DFT results

According to rev-vdW-DF2, the reaction Rh(acac)3* + O* → Rh(acac)2* + CH3C(O)2CHC(CH3)O* on Rh(111) precovered with 5.1 O per nm² (1.57 nm² cell, acac: acetylacetonate) (remark: the barrier may be too low, as DFT didn't follow the whole path; DFT didn't follow the whole path) has a transition-state Rh–O bond length for the bond being broken of 2.08 Å, a forming C-O bond distance at the TS of 2.09 Å, a ν_imag of the transition state (magnitude, slab frozen) of 251 cm⁻¹, a net QTAIM charge on the adsorbate in the transition state of -0.82 e and a ZPE correction to Ea,fwd of -0.04 eV.
At the CCSD(T)//PBE0-D3(BJ) level, the gas-phase reaction TeMeCl → TeCl + Me (remark: spin-orbit coupling is treated only roughly) shows a bond dissociation enthalpy (BDE) at 298 K of 220.9 kJ mol⁻¹.
At the HSE06-D3(BJ)//r²SCAN+rVV10 level, the reaction O-H* + Mo(cht)(CO)3 → O-Mo(CO)3(cht·H)* (Mo(cht)(CO)3 = tricarbonyl(cycloheptatriene)molybdenum) at a full inhibitor layer of acetic acid (bound by AcOH + OH* → C2H3O2* + H2O; 3.4 per nm²) on amorphous SiO2 with 4.1 OH per nm² (1.45 nm² cell) (remark: not checked against measurements; one patch of a glass that a learned potential made; the slab has a lower form) shows a transition-state energy relative to the separated reactants of 1.42 eV, a barrier height measured from the adsorbed state of 2.19 eV, a shift of the transition-state energy by the inhibitor, inhibited less uninhibited surface, each at its best site of 1.44 eV and a reaction energy with the products still adsorbed, referenced to the separated reactants of 0.96 eV.
According to RPBE, a lone copper adatom at a B step on Cu(111) whose edge has tin in every second site (remark: the same calculation in r2SCAN+rVV10 missed its lab check on metal adatoms; the adatom is metastable, as it's lower once it enters or rearranges the surface; the added element's arrangement is assumed) has an Ead at the lower side of the step edge (isolated-atom reference, negative = stable) of -2.709 eV.
At the rev-vdW-DF2 level, the reaction HCOOH* → HCOO* + H* on Mo(110) precovered with 1.7 PhEt per nm² (1.75 nm² cell, PhEt: ethylbenzene) (remark: not checked against measurements; the search may have missed a lower arrangement of the layer) shows an energy change of the surface reaction, each species adsorbed on its own of -1.22 eV.
At the HSE06 on r²SCAN+rVV10 geometries level, the 180° domain wall on (010) in polar orthorhombic (Pca21) HfO2 (with the tetragonal pattern reversed and the polar layers in register, which is locally Pbca, at -1% biaxial strain across the polar axis) (remark: not checked against measurements) shows a computed VBM–CBM gap (of a single domain, on the supercell's k-mesh) of 6.13 eV, a computed VBM–CBM gap (with the walls, on the supercell's k-mesh) of 6.05 eV, a VBM energy measured from the VBM of a single domain of -0.01 eV and a CBM relative to the single-domain CBM of -0.09 eV.
According to DFT-r2SCAN, a Mo_Ta center in bcc Ta (remark: the same calculation in PBEsol missed its lab check) has an Ω_rel of -2.7 Å3, a rate of change of formation energy with (110) in-plane biaxial tensile strain of 33 meV/% and a slope of defect formation energy vs. axial tensile strain, uniaxial stress in the [100] direction of 9 meV/%.
At the rev-vdW-DF2 level, the reaction SiI3N(CH3)2* → N(CH3)2* + SiI3* on Si-terminated TaSi2(10-12) (remark: this method missed its lab check; only an estimate, as no saddle converged; further bonds break past the saddle) shows a transition-state energy relative to the adsorbed reactant of 0.07 eV and an ETS − E(gas-phase reactant) of -0.88 eV.
According to transition-state theory on rev-vdW-DF2//r²SCAN+rVV10 (no better than guessing on published processes), the initial uptake of Si2H6 with no inhibitor on Si0.5Ge0.5(100)-(2×1), with one Cl on each dimer atom versus amorphous SiO2 with 4.1 OH per nm² (precursor at 10 Pa) (remark: this method missed its lab check on sticking probabilities; first steps on ideal surfaces, not a film's selectivity; one patch of a glass that a learned potential made; the limits are for a further step that takes 1 s or no time; the slab has a lower form; this approach missed its lab check on selectivity; uptake on Cl-terminated SiGe may be too low) has a low end of the range for log10 of the rate of uptake on Cl-capped SiGe normalised to that on SiO2 at 400 °C of -2.8, a low end of the range for log10 of the rate of uptake on Cl-capped SiGe normalised to that on SiO2 at 500 °C of -2.3, a low end of the range for log10 of the rate of uptake on Cl-capped SiGe normalised to that on SiO2 at 600 °C of -1.9, an upper limit at 400 °C of the common logarithm of the rate of uptake on SiGe with Cl termination normalised to that on SiO2 of -0.5, an upper limit at 500 °C of the common logarithm of the rate of uptake on SiGe with Cl termination normalised to that on SiO2 of -0.3 and an upper limit at 600 °C of the common logarithm of the rate of uptake on SiGe with Cl termination normalised to that on SiO2 of -0.2.
At the PBEsol on HSE06 geometries level, Al on N's site in wurtzite AlN in P63mc (charge -1, spin 1/2, about Cs symmetry, nucleus: N with 4 Al at 1.84 to 1.90 Å, 3.21 Å from the atom with the most spin, mean of 2 alike) shows a ¹⁴N Fermi contact hyperfine constant of 3.60 MHz, a dipolar hyperfine coupling T of ¹⁴N (A∥ = A_iso + 2T) of 0.68 MHz, an e²Qq/h (¹⁴N) of -0.79 MHz and a N↑ − N↓ in the atom's Voronoi cell of 0.014 electrons.
At the DD-PBE0 on HSE06 geometries level, a Zn_Si center in 4H-SiC (4H, charge state +1, S = 3/2, hexagonal Si site, approximately C_3v symmetry) shows a total carbon spin population of 2.63 electrons, a total silicon spin population of 0.15 electrons and a total zinc spin population of 0.22 electrons.
At the LAK on r²SCAN geometries level, a Ga atom (bonded to 4 O; 2.71 Å from the defect) at interstitial H (charge -1; as a hydroxyl; nearest metals Ga at 2.5 Å, Ga at 2.7 Å, In at 2.7 Å, Ga at 3.3 Å and Zn at 3.3 Å) in amorphous InGaZnO4 of low density (5.24 g/cm³) (remark: such values missed their lab check; a learned potential made the glass; metals trap two of the electrons, and in HSE06 such forms are almost never as stable as charge +1; includes a lasting rearrangement of the glass) shows a ⁷¹Ga quadrupole coupling C_Q (eQV_zz/h) of 6.9 MHz.
At the DFT-PBEsol level, Ir in Fm-3m (in biaxial tension in (100), equal strains in the plane, free along its normal) (remark: past the first instability in r2SCAN) shows a true stress averaged over the two in-plane directions at ε_biax = 14% of -41.7 GPa.
According to r²SCAN+rVV10, HfI4 adsorbed on bare θ-TaN(0001), ending in Ta (coverage 1.12 per nm², intact) (remark: this method missed its lab check; partly dissociated, with a bond stretched by over 18%; the surface is metastable, as it has a lower form) has an adsorption energy (negative if bound) of -6.30 eV.
According to rev-vdW-DF2, cyclo[C(CHCH3)CHCHCHCH](ads) on NiAl(110), Al/Ni-terminated has a ΔE_ZPE,ads of -0.02 eV, a net atoms-in-molecules (AIM) charge of the adsorbate of -1.28 e, a Δφ on adsorption at 0.94 nm² per adsorbate of -0.75 eV and a harmonic ν_max of the adsorbate of 3111 cm⁻¹.
At the scalar-relativistic MP2 level, the isolated neutral Sn–Ta diatomic system (lowest-energy spin-unrestricted solution found) (remark: less sure, as one determinant describes the pair poorly; unlike r2SCAN's) shows a 2M_S at R = 1.6 Å of 1.